First-principles data

Formula & Method & Closest C(ads)–Pt(surf) contact [Å] & Closest O(ads)–Pt(surf) contact [Å] & Longest C-C bond length in the adsorbate [Å] & Maximum C-H bond length within the adsorbate [Å] & Internal C-O bond length of the adsorbate [Å] \\
\hline
CCHCH₂O adsorbed on the Pt(111) surface & rev-vdW-DF2 & 1.97 & 2.01 & 1.52 & 1.11 & 1.40 \\